Computed values

DFT (r2SCAN) run on Ti-for-Ru substitution at the Σ9 (221)[1-10] STGB of CsCl-type RuAl, areal solute density 1/0.80 nm⁻² (remark: not checked against measurements) finished: E_seg at the most stable segregation site, relative to a substitutional site in bulk RuAl (negative if bound) = -0.94 eV
DFT (r2SCAN) run on W substituting for Ru at the RuAl(110)/N-terminated TiN(111) coincidence interface, substitutional solute on the Ru sublattice at 0.9 Å from the interfacial plane, 1.64 nm² per solute, 13:21 supercell matching, rotation 11.3°, in-plane strain in TiN of 1.7% and -1.2% (remark: not checked against measurements; an idealized interface, with no sites tried inside the TiN) finished: energy of the segregated solute minus that of the solute on a substitutional site in bulk RuAl = -0.67 eV
DFT (r2SCAN) run on Al in place of Ru at the RuAl(110) / TaN(0001) (WC-type, Ta-terminated) coincidence interface, Ru replaced by an antisite 3.4 Å from the interface, coverage one antisite per 1.51 nm², 6 and 10 surface cells matched, relative rotation 24.7°, TaN strained 1.6% and -0.5% (remark: not checked against measurements; an idealized interface, with no sites tried inside the TaN) finished: energy of the segregated solute minus that of the solute on a substitutional site in bulk RuAl = 0.39 eV
DFT (r2SCAN) run on Ni replacing Ru at the metastable variant of the coincidence interface between RuAl(110) and α-quartz SiO2(0001) with O termination, substitutional solute on the Ru sublattice at 0.7 Å from the interfacial plane, 1.26 nm² per solute, 10:6 supercell matching, rotation 0°, in-plane strain in SiO2 of 1.1% and -1% (remark: not checked against measurements; an idealized interface, with no sites tried inside the SiO2; the partner has distorted; the clean interface may be only metastable; the host has moments that may be an artifact; the interface was relaxed in a higher electronic state) finished: energy of the segregated solute minus that of the solute on a substitutional site in bulk RuAl = 0.00 eV
DFT (r2SCAN) run on phosphorus substituted for ruthenium at the coincidence-site-lattice (CSL) interface of RuAl(110) and Ti(0001), on the Ru site 1.1 Å from the interface, 1 solute atom per 1.26 nm², 10:18 surface cell match, 5.3° rotation, Ti strained by -2.2% and -4.2% (remark: not checked against measurements; an idealized interface, with no sites tried inside the Ti) finished: energy of the segregated solute minus that of the solute on a substitutional site in bulk RuAl = -0.22 eV